DFT results

compound, space group, case, method, remark, energy change of the overall reaction per etched atom [eV]
fluorinated α-Al2O3 (0001) surface with an F coverage of 10.2 nm⁻², -, "reaction Al* + 3 F* + 2 CH3CN(g) → Al vacancy + AlF3(CH3CN)2(g) at a top Al atom (originally bonded to 3 F and 3 O), rebuilt surface structure, A_cell = 1.37 nm²", RPBE//r2SCAN+rVV10, "not checked against measurements; the surface has many rebuilt forms, and lower ones may exist", 1.46
ZrF4 (amorphous), -, "reaction Zr* + 4 F* + 4 Si(CH3)3(OCH3)(g) → Zr vacancy + Zr(OCH3)4(g) + 4 SiF(CH3)3(g) at a top Zr atom (originally bonded to 6 F), lateral cell area of 1.39 nm²", RPBE//r2SCAN+rVV10, r2SCAN+rVV10 missed its lab check on which materials etch; one site of one small amorphous model, 1.00
periodic bulk crystal of MnCl2, R-3m, etch reaction MnCl2(s) + 2 H2O(g) → Mn(OH)2(g) + 2 HCl(g), HSE06-D3(BJ)//r2SCAN+rVV10, only r2SCAN+rVV10 has a lab check's verdict, 4.33
amorphous HfOF2, -, "reaction Hf* + 4 F* + 3 SiI4(g) → Hf vacancy + HfFI3(g) + 3 SiFI3(g) at a top Hf atom (originally bonded to 6 F), 1.39 nm² cell", HSE06-D3(BJ)//r2SCAN+rVV10, r2SCAN+rVV10 missed its lab check on which materials etch; one site of one small amorphous model, 2.07
(111) face of β-PbF2, -, "reaction Pb* + 2 F* + HCl(g) → Pb vacancy + PbFCl(g) + HF(g) at a top Pb atom (originally bonded to 7 F), lateral cell area of 1.35 nm²", rev-vdW-DF2//r2SCAN+rVV10, r2SCAN+rVV10 missed its lab check on which materials etch; may include a rearrangement of the surface; the vacancy's form may be peculiar to r2SCAN+rVV10, 2.95
InF3(01-12), -, "reaction In* + 3 F* + PEt3(g) → In vacancy + InF3(PEt3)(g) at a top In atom (originally bonded to 6 F), 1.17 nm² cell", HSE06-D3(BJ)//r2SCAN+rVV10, not checked against measurements, 2.94